Simulation summary

Within PBE0, defect chalcopyrite HgGa2Se4 in #82 is found to have an E_f of -0.63 eV per atom.